DFT results

PBEsol run on Ba2LaPO6 (Fm-3m, #225) finished: volume = 13.7 Å³ per atom
PBE+D3(BJ) run on ZrTe2 (P-3m1) finished: volume = 28.4 Å³ per atom